Simulation summary

When Cd₄GeSe₆ [Cc] is calculated with r2SCAN+rVV10, the κL along the highest-κ direction at 300 K (r2SCAN, BTE) is 0.85 W/m-K.

We ran r2SCAN+rVV10 on Pb₃As₂ [R3̄m] and found that its magnetization M is 0.00 μB per atom.